Crystal & Symmetry & Functional & Remark & Formation energy [eV/atom] & lab value \\
\hline
ZnPbSe$_{2}$ & P3m1, No. 156 & PBEsol & - & -0.43 & - \\
V$_{3}$NiLi$_{2}$O$_{8}$ & P31c, No. 159 & PBE+U & - & -2.31 & - \\
Mn$_{2}$CaPAs & I4mm, No. 107 & TPSS & doubtful: it includes the strain energy of another functional's geometry & -0.66 & - \\
GaBiO$_{3}$ & R$\bar{3}$c, No. 167 & PBEsol & - & -1.57 & - \\
ReMoSSe$_{3}$ & P3m1, No. 156 & PBE+D3(BJ) & - & -0.46 & - \\
PbCa$_{3}$F$_{8}$ & Pm$\bar{3}$m, No. 221 & PBE & - & -3.53 & - \\
PdIrGeSi & Pmn2$_{1}$, No. 31 & PET-OMat-S (machine-learned potential) & - & -0.51 & - \\
Sc2O3 & P-3m1 & MACE-MPA-0 (machine-learned potential) & - & -3.58 & Sc2O3 (Mn2O3 type, Ia-3): formation enthalpy -1908.6 kJ/mol (298 K) \\
MgZnAl4Te8 & F-43m & PBEsol & - & -0.43 & - \\
HgPbS$_{2}$ & R3m, No. 160 & SCAN & doubtful: it includes the strain energy of another functional's geometry & -0.25 & - \\
Co3Ni3Sb2 & P4mm & SCAN & doubtful: it includes the strain energy of another functional's geometry & 0.04 & - \\
CuCaOS & Pmmm, No. 47 & PW91 & doubtful: it includes the strain energy of another functional's geometry & -1.20 & - \\
ordered ZnSe$_{0.75}$Te$_{0.25}$ & Cm, No. 8 & SCAN & doubtful: it includes the strain energy of another functional's geometry & -0.68 & - \\
MoHfO$_{5}$ & I4mm, No. 107 & r²SCAN & doubtful: it includes the strain energy of another functional's geometry & -2.68 & - \\
SnHgSTe & P4/mmm, No. 123 & PBE & - & -0.10 & - \\
NaBiO3 & C2/m & PBEsol & - & -1.17 & - \\
VTi$_{2}$HfO$_{8}$ & Pm, No. 6 & PBEsol & - & -2.99 & - \\
GdScO3 & P3m1 & LAK & - & -3.70 & - \\
antifluorite K2ReCl6 & Fm-3m & SevenNet-l3i5 (machine-learned potential) & not the ground state & -1.32 & formation enthalpy -1333 kJ/mol \\
Hf$_{3}$CaBa$_{2}$O$_{9}$ & Amm2, No. 38 & PBE & doubtful & -3.27 & - \\
InScO3 & R3 & MACE-MPA-0 (machine-learned potential) & - & -2.62 & - \\
K2ZnZrSe4 & F-43m & PBEsol & doubtful: it includes the strain energy of another functional's geometry & -0.77 & - \\
ordered Hf$_{0.5}$Zr$_{0.5}$MoN$_{2}$ & Pmm2, No. 25 & rSCAN & doubtful: it includes the strain energy of another functional's geometry & -1.16 & - \\
Ag$_{2}$Lu & I4/mmm, No. 139 & PET-OMAD-S (machine-learned potential) & - & -0.32 & - \\